Computed values

Formula & Case & Theory & Remark & ΔE_bulk of the parent crystal at the same strain vs. the strain-free m-phase (P21/c) [meV per cation] \\
\hline
a free-standing (111) film of 5 cation layers cut from rhombohedral (R3) HfO2 & indexed on a 5.1 × 5.1 × 5.1 Å cell, at +1.5% biaxial strain, bare, faces named by its polarization as cut & one-shot HSE06 on r²SCAN+rVV10 orbitals and geometries & not checked against measurements & 224.7 \\